Calculated properties

With DFT (PBEsol), we obtain for the band of the O-H stretch of hydrogen-bonded OH bonded to Si (the higher in wavenumber of 2 such; one mode per cell) at the reacting site before the step O-H* + SiMe3(OEt) → O-SiMe2(OEt)* + CH4 on a-SiO2 terminated by OH at an areal density of 4.1 nm⁻² (cell covering 1.5 square nanometres) (remark: one small patch, and a learned potential made the glass) a mean bond distance of the stretching bonds of 0.991 Å.